DFT results

## Pb3ZnSSe3 in R3m
GGA-PBE results
minimum optical phonon frequency ω<sub>min</sub> at the Γ point (imaginary modes negative): 11.81 cm⁻¹
mean electronic dielectric constant ε<sub>∞</sub>: 8.847
long-wavelength refractive index n<sub>∞</sub> averaged over polarisation directions: 2.974

## Ni6GaSi in P4/mmm, +2% uniaxial strain along [110], other dimensions held
r²SCAN results
average DOS within approximately ±0.2 eV of the Fermi level: 0.907 states/eV per atom